We ran r2SCAN meta-GGA on Zr6AuTe2 (space group P-62m) and found that its number of electrons in occupied 4d states per Zr atom is 3.2, its occupied Zr 4d band center relative to the Fermi level is -1.97 eV, its number of electrons in occupied 5d states per Au atom is 9.3, its occupied Au 5d band center relative to the Fermi level is -5.89 eV, its number of electrons in occupied 5s states per Te atom is 1.6 and its occupied Te 5s band center relative to the Fermi level is -13.26 eV.